rhombohedral KNbO3 (R3m), +3% shear strain between [11-20] and [1-100]
functional: r2SCAN
mean distance to the nearest neighbour: 2.056 Å
shortest distance from O to its first shell of neighbours: 1.874 Å
longest distance from O to its first shell of neighbours: 2.191 Å

BaHBrCl (Pm, #6)
functional: HISS+SOC
calculated band gap: 6.82 eV